DFT results

Q: What does DD-RSH-CAM give for interstitial Co (Co$_{i}$) in ferroelectric orthorhombic HfO$_2$ (remark: this charge state isn't settled)?
A: The Co–O nearest-neighbour bond length for charge -2 is 1.99 Å and the Co–O nearest-neighbour bond length for charge -3 is 2.00 Å.